Within LDA, the (010) face of Ga2AlAs3 (space group Imm2) (18.1 Å thick film) (remark: doubtful: it includes the strain energy of another functional's geometry) is found to have an E_surf of 0.78 J/m^2.
The (11-20) surface of ScGaAlN3 (space group P3m1) (7.6 Å film) was studied in PBEsol (remark: doubtful: it includes the strain energy of another functional's geometry), where its E_surf equals 2.59 J/m^2.